First-principles data

The reaction Si-H* + BuSH → Si-SBu* + H2 (BuSH = butanethiol) on Si-H-terminated α-cristobalite SiO2(101) (4.9 groups/nm²) (cell footprint 1.63 nm², gas pressure set to 10 Pa) was studied in transition-state theory on rev-vdW-DF2//r2SCAN+rVV10 (remark: this method missed its lab check on sticking probabilities), where its log10 of the net rate per site in s⁻¹, ignoring competing reactions (150 °C) equals -19.2, its log10 of the net rate per site in s⁻¹, ignoring competing reactions (250 °C) equals -15.7, its log10 of the net rate per site in s⁻¹, ignoring competing reactions (350 °C) equals -13.3 and its log10 of the net rate per site in s⁻¹, ignoring competing reactions (450 °C) equals -11.5.